crystal	space group	system	method	remark	result	experiment
SrSi2	P4332	-	DFT (PBEsol)	-	theoretical E_LUMO − E_HOMO 0.072 eV	-
MgSn(100) surface	Pmmn	8.9 Å film	DFT-LDA	-	average distance from each atom to its closest neighbor 2.919 Å; slab thickness between the outermost nuclei 6.939 Å; closest atom–atom distance 2.863 Å	-
Zn2HfO4	I41/amd	P substituting for O, 1 in 16	DFT (PBEsol)	-	a-axis length 6.182 Å; average distance from the dopant site to its 4 nearest neighbors 2.458 Å; change in average atomic volume 3.266 %	-
WMoS2Se2	P3m1	neutral point defect Va_S (site 2 of 4), 36-atom cell, from the pure elements	PBE+D3(BJ)	-	defect formation energy 3.5 eV	-
Ti2TaVSi4	Pmm2	point defect Nb_V, 1 in 4	DFT (PBE)	-	substitutional energy -0.2 eV	-
Cs2PbGeCl6	Fm-3m	-	DFT (PBE)	doubtful: the cell and its end members may not have kept one structure	energy of mixing ΔE_mix (reference states: CsGeCl3 and CsPbCl3, both in space group R3m) 12.01 meV/atom	-
Si2CGe	Pmn21	(100) surface, 8.5 Å film	r2SCAN meta-GGA	-	VBM depth below vacuum 5.0 eV	-
Ga3PAsSb(11-20) surface	P3m1	6.1 Å film	PBE+D3(BJ)	-	EA 4.7 eV	-
iron palladium (FePd)	P63/mmc	(10-10) facet, 6.9 Å film	DFT (PBEsol)	-	WF 4.9 eV	-
Cu2InAlO4	C2/m	-	MACE-MPA-0+D3(BJ) (machine-learned potential)	-	B0 147 GPa	-
Heusler TiCo2Sn	Fm-3m	point defect Pd_Co, 1 in 16	PET-OMat-S (machine-learned potential)	-	substitutional energy 0.1 eV	-
rock-salt hafnium(IV) carbide	-	-	DFT (PBEsol)	-	near-Fermi-level density of states (DOS, window half-width ≈ 0.2 eV) 0.145 states/eV per atom	-
NbMoS4	Cm	two-dimensional crystal, 1 layer	PBE+D3(BJ)	-	cleavage energy Ecl 0.6 J m⁻²	-
AlB2-type HfB2	P6/mmm	neutral Hf vacancy, 24-atom cell	DFT (PBEsol)	-	near-Fermi-level density of states (DOS, window half-width ≈ 0.4 eV) 0.164 states/eV per atom	-
zinc-blende SiGe(110) surface	F-43m	11.9 Å film, hydrogen-capped	DFT (PBE)	-	slab thickness between the outermost non-H nuclei 9.852 Å; smallest separation between two non-hydrogen atoms 2.410 Å	-
Ag2CS3	Cmc21	-	PBE0	-	theoretical Eg 1.9 eV	-
MgLiBi(110) surface	F-43m	11.6 Å film	DFT (PBE)	doubtful: the cells may differ in a second way, such as a distortion that only some of them made, so their differences needn't come from the stated change	near-Fermi-level density of states (DOS, window half-width ≈ 0.2 eV) 0.040 states/eV per atom	-
InGaN2(11-20) surface	R-3m	7.8 Å film	r2SCAN meta-GGA	-	surface energy γ 1.8 J m⁻²	-
Nb3CN2	P6322	-	DFT (PBEsol)	-	V/N 11 Å3/atom	-
β-cristobalite SiO2	I-42d	(110) surface, 5.3 Å film	r2SCAN meta-GGA	-	surface energy γ 1.4 J m⁻²	SiO2 (phase not stated): mean surface energy 0.287 J/m²
W4S5SeTe2	Cm	Ta substituting for W (site 2 of 4), 25% Ta	r2SCAN+D3(BJ)	-	a-axis length 26.18 Å; lattice constant b 3.320 Å; c 5.739 Å; average distance from the dopant site to its 6 nearest neighbors 2.479 Å; change in average atomic volume 1.545 %	-
Cu6GaSn	P-6m2	-	SCAN	-	near-Fermi-level density of states (DOS, window half-width ≈ 0.4 eV) 0.294 states/eV per atom	-
ZnO	P42/mnm	-	HSE06@PBE	-	theoretical Eg 2.6 eV	ZnO (phase not stated): band gap 3.44 eV (4 K, direct)
Sn3GeO8	C2/m	neutral point defect Ge_Sn (site 1 of 2), 36-atom cell	DFT (PBE)	-	average displacement of first-nearest-neighbor atoms away from the defect site -0.119 Å; maximum change in position of a host atom 0.144 Å	-